First-principles data

crystal	space group	system	measured	theory	remark	result
LaHfCo10	Pmmm	neutral La interstitial, 24-atom cell, from the pure elements	-	WC	doubtful: it includes the strain energy of another functional's geometry	defect formation energy 3.5 eV
In<sub>8</sub>Cu<sub>4</sub>Ca	C2/m, No. 12	-	-	HSE06 hybrid DFT	-	electronic DOS in a window of about ±0.4 eV centered on the Fermi energy 0.279 states/eV per atom
BaPdCl4	Pbcn	Ag substituting for Pd, 1 in 4	-	r2SCAN meta-GGA	-	net magnetic moment of the simulation cell (spin only) 1 Bohr magnetons; largest on-site spin moment 0.372 Bohr magnetons
CuBe	Pm-3m, No. 221	Fe substitutional on Be, 1 in 16	-	DFT (PBEsol)	-	electronic DOS in a window of about ±0.4 eV centered on the Fermi energy 0.324 states/eV per atom; spin polarization P close to the Fermi level -20.63 %; net magnetic moment of the simulation cell (spin only) 1.256 Bohr magnetons; largest on-site spin moment 1.752 Bohr magnetons
Ti<sub>2</sub>CAs (11-20)	R-3m, No. 166	4.8 Å film	-	DFT (PBEsol)	-	electron work function 4.4 eV
ZnCo<sub>2</sub>Ge	P4/mmm, No. 123	-	-	MACE-MPA-0 (machine-learned potential)	-	lowest optical phonon frequency at Γ (imaginary shown as negative) 145.1 1/cm
Ga<sub>2</sub>Pt<sub>2</sub>ScSr (11-20)	P-3m1, No. 164	8.8 Å film	-	r2SCAN meta-GGA	-	electronic DOS in a window of about ±0.2 eV centered on the Fermi energy 0.621 states/eV per atom
GaBiO<sub>3</sub> (001)	P2<sub>1</sub>/c, No. 14	11.3 Å film	-	mBEEF	-	E<sub>vac</sub> − E<sub>CBM</sub> 2.7 eV
Sr<sub>7</sub>H<sub>12</sub>Br<sub>2</sub>	P-6, No. 174	neutral H vacancy (14-fold site), 63-atom cell	-	DD-r2SCANH	-	theoretical largest eigenvalue gap in the neighborhood of the Fermi level 2.695 eV; theoretical electronic gap between occupied and empty levels 2.468 eV; net magnetic moment of the simulation cell (spin only) 1 Bohr magnetons; largest on-site spin moment 0.026 Bohr magnetons
Cu<sub>5</sub>Ni (11-20)	P-3m1, No. 164	5.0 Å film	-	HSE12s	doubtful: it includes the strain energy of another functional's geometry	surface energy 1.4 J/m²
Cd<sub>5</sub>MgTe<sub>6</sub>	P2, No. 3	-	-	DD-RSH-CAM	-	theoretical largest eigenvalue gap in the neighborhood of the Fermi level 2.055 eV; theoretical electronic gap between occupied and empty levels 2.055 eV
TbC₃O₆H₃	R3m	V_{O}[0] defect (3-fold site), 26-atom supercell	-	HSE06 hybrid DFT	-	net magnetic moment of the simulation cell (spin only) 12 Bohr magnetons; largest on-site spin moment 5.939 Bohr magnetons
Cr<sub>2</sub>W<sub>3</sub>	P4/mmm, No. 123	-	-	r2SCAN meta-GGA	-	unit-cell parameter a 3.046 Å; c 15.24 Å; ρ 15.39 g/cc; mean NN distance 2.628 Å; minimum distance between any two atoms 2.619 Å
SnCs<sub>2</sub>BrI<sub>3</sub>	Immm, No. 71	Se substitutional on I (6-fold site), 1 in 15	-	DFT-LDA	-	theoretical largest eigenvalue gap in the neighborhood of the Fermi level 0.798 eV; theoretical electronic gap between occupied and empty levels 0.000 eV
Ga<sub>3</sub>InAs<sub>3</sub>Sb	P3m1, No. 156	Si substitutional on As (next to 3 Ga and 1 In), 1 in 12	-	HSE06 hybrid DFT	-	theoretical largest eigenvalue gap in the neighborhood of the Fermi level 0.283 eV; theoretical electronic gap between occupied and empty levels 0.000 eV
B3 magnesium telluride	-	-	a = 6.42 Å (zincblende)	r2SCAN meta-GGA	-	unit-cell parameter a 6.465 Å